DFT results

Crystal  Symmetry  Functional  VB1–VB2 splitting [eV]
ScRb2CsCl6  P21/c, No. 14  r2SCAN+rVV10  0.00
YRbSeS  P63mc, No. 186  r2SCAN+rVV10  0.00
Na3ThF7  Cm  DFT (r2SCAN)  0.01
C6H9FO4  P212121  r2SCAN+rVV10  0.00
AlBa2AsSe5  Pnma, No. 62  r2SCAN+rVV10  0.00
RbAsS3  P21, No. 4  r2SCAN+rVV10  0.23
Y2SrTe4  Cmcm, No. 63  r2SCAN+rVV10  0.06
FrSr2Nb3O10  P4/mmm  DFT (r2SCAN)  0.00
YLaF6  P42/m, No. 84  DFT (r2SCAN)  0.00
BaCsB3O6  P321, No. 150  DFT (r2SCAN)  0.03
HgAuCs2Cl  P4/nmm, No. 129  r2SCAN+rVV10  0.62
Ca6N3Br2F  P-3m1  DFT (r2SCAN)  0.00